Simulation summary

## α-cristobalite SiO2(101) with 4.9 single silanols per nm², after adding 2.5 HCl per nm², one impact of a neutral 50 eV Ar atom, incident along the normal, aimed at a point 0.1 Å from the highest Si atom, on a line that passes 1.16 Å from H 0.5 Å above the top and 0.81 Å from O 0.1 Å below the top, slab at 0 K, at the moment of the greatest force on the projectile
PBEsol on r²SCAN geometries results
remark: not checked against measurements; one trajectory, not a mean
potential energy (relative to the slab at rest and the projectile far away): 11.50 eV

## restructured amorphous Si3N4 surface with F and NH, at a HF coverage of 6.9 nm⁻², reaction HF(g) → HF(surface, split or whole), cell area 1.16 nm²
rev-vdW-DF2//r²SCAN+rVV10 results
remark: not checked against measurements; a rebuilt layer, which a real surface needn't reach; its edge-sharing tetrahedra may be unusually reactive; one patch of a glass that a learned potential made
mean reaction energy (from zero up to this coverage): -1.72 eV
mean reaction energy (from 5.2 per nm² up to this coverage): -1.38 eV

## free-standing (010) slab of polar orthorhombic (Pca21) HfO2 with 2 cation layers, polar along c, each face carrying 2 H2O per 26 Å² surface cell
one-shot HSE06 on r²SCAN+rVV10 orbitals and geometries results
remark: the same calculation in r2SCAN+rVV10 missed its lab check
surface energy (mean of both faces, relative to the crystal and free H2O at 0 K): -0.05 J/m²

## a-GaZnO (Ga:Zn = 2:1), O atom (bonded to 3 Ga; 3.87 Å from the defect) at interstitial H (charge +1; as a hydroxyl; nearest metals Ga at 2.4 Å, Zn at 2.5 Å, Zn at 2.6 Å, Ga at 2.8 Å and Ga at 3.1 Å)
r2SCAN results
remark: not checked against measurements; a learned potential made the glass; without the cell's charged background, about 0.2 eV higher per unit of positive charge; with the core hole its sign may differ
initial-state O 1s binding-energy shift (relative to its element's mean in the defect-free film): 0.97 eV
initial-state O 1s binding-energy shift (relative to the same atom without the defect): 0.34 eV

## product complex of the gas-phase reaction MoH2Cp2 + SiH(NH2)3 → MoH3Cp + Si(NH2)3(cyclo[CHCHCHCHCH]), singlet; second reactant: a molecular model of a hydride on nitride; surface modeled: silicon nitride
ωB97M-V//ωB97X-D3(BJ) results
remark: not checked against measurements
enthalpy at 298 K relative to the separated reactants: 63.7 kJ/mol

## amorphous 10:1:1 indium-gallium-zinc oxide, O atom (bonded to 2 In and 1 Ga; 2.59 Å from the defect) at interstitial H (charge -1; as H on metal; nearest metals In at 1.9 Å, In at 2.1 Å, Ga at 2.3 Å, Ga at 2.6 Å and In at 2.8 Å)
r2SCAN results
remark: such values missed their lab check; a learned potential made the glass; usually not the lowest form at this charge
quadrupole coupling C_Q of ¹⁷O: 4.63 MHz
field-gradient asymmetry η: 0.09

## Cl-terminated Si0.5Ge0.5(100)-(2×1) with one Cl per dimer atom, etch step (*Si)2GeCl2 → the surface without it + GeCl2(g) (GeCl2 leaving; once the site has reacted with 1 HCl), at the Ge that starts bonded to Cl at 2.17, Cl at 2.19, Si at 2.41 and Si at 2.43 Å, whose 2.43 Å bond breaks, whose 2.41 Å bond breaks, 1.22 nm² cell
rev-vdW-DF2//r²SCAN+rVV10 results
remark: not checked against measurements; includes the strain of a crowded layer; one random arrangement of the alloy
reaction energy (to the adsorbed products, before desorption): 1.03 eV

## rhombohedral LiTaO3 (10-11) (R3c, rhombohedral), LiNbO3-structured slab, 16.9 Å thick, cut with steps, 5.47 by 9.09 Å periodic cell, inter-axis angle 86°, on one of the two faces, the O atom 0.68 Å below the topmost atom
r2SCAN results
remark: may depend on the slab's thickness; the slab may have begun to change phase, so it may depend on the thickness
Bader charge: -1.29 e
shortest O-Ta distance: 1.92 Å

## graphene (free-standing) with a divacancy whose 4 rim atoms are N instead of C, plus one Se atom, at the maximum of the minimum-energy path through the sheet
r²SCAN+rVV10 results
remark: the top is no saddle, but the path's highest minimum; the spin state depends on the k-mesh
net spin moment: 0.96 μB

## surface step CHCC* → CH* + C2* on Al-terminated ZrAl3(110) with the D0₂₃ structure
optB88-vdW//rev-vdW-DF2 results
remark: not checked against measurements
reaction energy (each species adsorbed separately): 0.46 eV

## surface-hydroxylated α-Al2O3(0001) with bridge-bonded OH at an areal density of 15.3 nm⁻², band of the Ru-C stretch of C bonded to three C and Ru (mixed with the antisymmetric Ru-C stretch of CH bonded to two C and Ru; one mode per cell) at the reacting site after the step O-H* + Ru(EtCp)2 → O-Ru(EtCp)* + EtCpH, simulation cell of 1.4 nm²
r²SCAN+rVV10 results
remark: such values missed their lab check in r2SCAN+rVV10; the product may have lower forms
harmonic wavenumber: 448 cm-1
harmonic wavenumber with D in place of H: 421 cm-1

## reactant complex of the gas-phase protolysis Hf(N(CH3)2)4 + CH3CH(CH3)OH → Hf(CH3CH(CH3)O)(N(CH3)2)3 + HN(CH3)2, multiplicity = 1
ωB97M-V//ωB97X-D3(BJ) results
remark: not checked against measurements
enthalpy at 298 K relative to the separated reactants: -54.9 kJ/mol

## MgSiO3 (amorphous), reaction Mg-O + H2 → Mg-H + H-O of one molecule with one Mg-O bond, bond length 2.02 Å, site chosen for a low product, attacked atom Mg (5 O), leaving atom O (1 Si, 2 Mg, at 91° and 137° to the bond)
transition-state theory on r²SCAN+rVV10 results
remark: not checked against measurements; a learned potential made the glass; other bonds change too; may be several orders of magnitude too high; the search is unsure in glasses with a metal; counted from a lower form of the glass; no tunnelling or back reaction
log10 of the rate per bond in s⁻¹ (in equilibrium with the gas at 1 bar, 25 °C): -31.9

## InGaZnO4 (amorphous), reaction Zn-O + NH3 → Zn-NH2 + H-O of one molecule with one Zn-O bond, at a representative 1.97 Å Zn–O bond, attacked Zn coordinated by 5 O, leaving O by 1 Zn and 3 In at 92°, 115° and 139° to the bond
r²SCAN+rVV10 results
remark: barely checked against measurements; a learned potential made the glass; other bonds change too; probably about 0.2 eV too low, to judge by coupled cluster on molecules; the search is unsure in glasses with a metal; includes the molecule's move from another atom, where it may react more easily; the attacked bond doesn't fully break
activation barrier (from the molecule's lowest state beside the bond): 1.87 eV

## 4H-SiC (P63mc, hexagonal), pair made of silicon on the carbon site and substitutional vanadium on the silicon site, 4H polytype, charge +2, spin 1/2, on the hexagonal site of C and the hexagonal site of Si, about Cs symmetry, nucleus: Si with 4 C at 1.82 to 1.95 Å and 1 V at 2.42 Å, 2.42 Å from the atom with the most spin, mean of 2 alike
HSE06 results
remark: the isotropic part lacks core polarization
isotropic ²⁹Si hyperfine coupling a: 3.73 MHz
axial ²⁹Si hyperfine coupling b (A∥ = a + 2b): -1.20 MHz

## cubic Mo (Im-3m, cubic), randomly distributed substitutional As on Mo sites, 3.0 defects per 100 lattice sites
r²SCAN on PBEsol geometries results
rough share of the projected density of states at the Fermi level (on Mo): 99 %
rough share of the projected density of states at the Fermi level (on As): 1 %

## antipolar orthorhombic Hf0.5Zr0.5O2 (Pbca) with 3.12 cat.% Al, 3.12 cat.% Sc and charge-compensating oxygen vacancies (1.56% of O sites), zero pressure, one Hf15Zr15AlScO63 SQS
HSE06 on r²SCAN+rVV10 geometries results
remark: not checked against measurements
highest filled level relative to the polar Pca21 phase's (aligned at the anions): -0.12 eV
lowest empty level relative to the polar Pca21 phase's (aligned at the anions): -0.05 eV

## rhombohedral LaAlO3 (R-3c), interstitial Zn
HSE06 results
remark: a lower state may be missing; this method missed its lab check on levels
emission width at 300 K (hole capture at charge +1): 0.60 eV

## Ga–As bond oxidation in GaCl2(H2O)-AsH2 (GaAs cluster model) by aqueous Br2, 3 additional explicit water molecules, 1 M etchant, stepwise oxidation
r²SCAN-D4/SMD//B3LYP-D4 results
remark: this method missed its lab check; includes the metal's uptake of water; the metal may hold too few waters
Gibbs energy of the intermediate relative to the separated reactants (with the bond whole and no new group other than water on the metal after the oxidant has split, 25 °C): -160.6 kJ/mol

## HCOOH* dissociation to COOH* and H* on the Ru(10-15) surface with 1.8 preadsorbed EtCp ligands per nm², A = 1.69 nm²
optB88-vdW//rev-vdW-DF2 results
remark: not checked against measurements; an adsorbed state may be short-lived
reaction energy (each species adsorbed separately): -0.58 eV

## hydroxylated (111)-oriented slab of bixbyite In2O3 with 3.4 bridged OH groups per nm², C atom (in C12H33HfN4; bonded to 2 H, N and C; C-N 1.46 Å, C-C 1.52 Å; one of 2 alike) of reacted Hf(NEtMe)4 (turned into C12H33HfN4 (with H from the slab, on O)), adsorbate coverage of 0.56 per nm²
r²SCAN+rVV10 results
remark: other products may be lower
bond length C-H: 1.10 Å
height above the adsorbate-free surface's top heavy atom: 2.3 Å

## hexagonal Co (P63/mmc, hexagonal), sheared along [1-100] on the (0001) plane with hydrostatic pressure held at 8 GPa, remaining stresses relaxed, stress and strain referenced to the hydrostatically compressed crystal
RPBE results
true shear stress (at 1.4% shear strain): 1.45 GPa
true shear stress (at 3.5% shear strain): 3.53 GPa
true shear stress (at 5.2% shear strain): 5.06 GPa
true shear stress (at 6.1% shear strain): 5.67 GPa
true shear stress (at 7% shear strain): 6.16 GPa
true shear stress (at 8.6% shear strain): 6.52 GPa

## orthorhombic PbZrO3, Ag_Pb center, 4h site, CN = 8 (O), d_avg = 2.73 Å
HSE06 results
remark: less sure for a partly filled d or f shell; a charge may not be stable; the host's gap is unsure
transition level below conduction band (-1/-3): 0.25 eV

## homogeneous gas-phase protolytic reaction between NiCl2 and CH3CH2OH producing Ni(CH3CH2O)Cl and HCl
PBE0-D3(BJ)//ωB97X-D3(BJ) results
remark: the same calculation in ωB97M-V missed its lab check on transition metals' reaction enthalpies
reaction enthalpy at 298 K: 51.0 kJ/mol

## V on Ta's site in amorphous TaB2, mean over sites
PBEsol on r²SCAN geometries results
remark: not checked against measurements; a learned potential made the glass; sites were chosen for an easy hop of the host's atom
binding energy to a neighbouring Ta vacancy (positive if they attract): -0.17 eV
barrier to hop into a neighbouring Ta vacancy: 1.41 eV
activation energy of the vacancy hop relative to Ta's own (barrier difference less binding): -0.38 eV

## clean Rh(111) surface, surface Rh atom (bonded to 9 Rh, and to W of the adsorbate; 0.1 Å above the adsorbate-free surface's top heavy atom; one of 2 alike) beside the adsorbed product of the step WCl4* → WCl3* + Cl* (earlier: WCl5 dissociates at its bond to Cl), adsorbate coverage of 1.01 per nm²
r²SCAN on r²SCAN+rVV10 geometries results
remark: the product may have lower forms
Bader charge of Rh (ground state): -0.20 e
Bader charge of Rh (with the core hole, counting its charge): -0.29 e
range of the initial-state Rh 3d5/2 shifts over the like atoms (highest less lowest): 0.29 eV

## Al(hfac)Cl adsorbed on Al/Cu-terminated θ-CuAl2(101), hfac: hexafluoroacetylacetonate
rev-vdW-DF2 results
shortest bond from adsorbate Al to surface Cu: 2.37 Å
shortest bond from adsorbate Al to surface Al: 2.92 Å
shortest bond from adsorbate O to surface Al: 1.97 Å
shortest bond from adsorbate C to surface Al: 2.14 Å
Al-Cl bond length within the adsorbate: 2.11 Å
longest Al-O bond length within the adsorbate: 1.86 Å

## C2H4(ads) on (Al,Rh)-terminated RhAl(110) with preadsorbed Al (11.9 nm⁻²), A = 1.01 nm²
r²SCAN+rVV10//rev-vdW-DF2 results
remark: the same calculation in rev-vdW-DF2 missed its lab check on clean surfaces
adsorption energy (negative if bound): -1.18 eV
change in adsorption energy from the clean surface (positive if weaker): 0.09 eV

## sulfur diffusion along the CSL heterointerface of Cu(111) and Ta-terminated TaN(0001) in the WC structure, surface cell ratio 4:3, misorientation 30°, ε1 = -0.6% and ε2 = -0.6% in TaN
r2SCAN results
remark: this method missed its lab check; an idealized interface; may depend on the cell's width
migration barrier of the pair of substitutional S and a vacancy on Cu sites (along [-101]): 0.72 eV
migration barrier of the pair of substitutional S and a vacancy on Cu sites (along [1-21]): 0.72 eV

## polar orthorhombic (Pca21) ZrO2, (011) film, biaxial strain ε = +2%, uniform switching, oxygen passing through the cation planes via the Pbcm structure
r2SCAN results
remark: the same calculation in r2SCAN+rVV10 missed its lab check; real films switch at far lower fields
intrinsic coercive field from the path's steepest slope (forward): 13.8 MV/cm
intrinsic coercive field from the path's steepest slope (backward): 13.8 MV/cm

## bare (110)-oriented RuAl surface, ordered monolayer of the carboxylic acid C3H6O2 (R-COOH → RCOO* + ½ H2, R = ethyl), coverage 5.32 molecules nm⁻², 2 per surface cell
rev-vdW-DF2 results
remark: this kind of calculation missed its lab check; r2SCAN+rVV10's magnetism here may be an artefact; such changes were mostly too negative
change in work function on coating: -1.49 eV

## bimolecular gas-phase abstraction [Cu(dmap)2] + H → [Cu(CH3N(CH3)CH2C(CH3)O)(dmap)] + H2, dmap: 1-dimethylamino-2-propoxide
PW6B95-D3(BJ)//ωB97X-D3(BJ) results
remark: the same calculation in ωB97M-V missed its lab check on activation energies; spin-contaminated
activation enthalpy at 298 K (from separated reactants, singlet path): -6.8 kJ/mol